Calculated properties

Within r2SCAN+rVV10+SOC, ZnAsS3 (C2/m) is found to have an enthalpy of formation of -0.38 eV per atom.
Ga3BP3Bi (Amm2) was studied in PBEsol, where its enthalpy of formation equals -0.11 eV per atom.
Within HSE06, TiNb₃C₂N₂ (P4/mmm) is found to have an enthalpy of formation of -1.01 eV per atom.
Within optB88-vdW, LiCu₃O₂ (P2) (remark: doubtful: it includes the strain energy of another functional's geometry) is found to have an enthalpy of formation of -0.92 eV per atom.
Within HSE06, NbOsSb (F4̄3m) is found to have an enthalpy of formation of -0.51 eV per atom.
Within MACE-MPA-0 (machine-learned potential), TaMoN₂ (Pmm2) is found to have an enthalpy of formation of -0.69 eV per atom.
Sr₂N₂H (C2/c) was studied in r2SCAN+SOC (remark: doubtful: it includes the strain energy of another functional's geometry), where its enthalpy of formation equals -0.65 eV per atom.
Al4SbP3 (Amm2) was studied in PBEsol, where its enthalpy of formation equals -0.40 eV per atom.
Y2AgSn (Fm-3m) was studied in r2SCAN, where its enthalpy of formation equals -0.59 eV per atom.
LiHfRhSi (F4̄3m) was studied in RPA@r2SCAN, where its enthalpy of formation equals -0.75 eV per atom.
Ni2Sn (Pmmn) was studied in r2SCAN, where its enthalpy of formation equals 0.00 eV per atom.
Within r2SCAN, KZn₄P₃ (R3̄m) is found to have an enthalpy of formation of -0.41 eV per atom.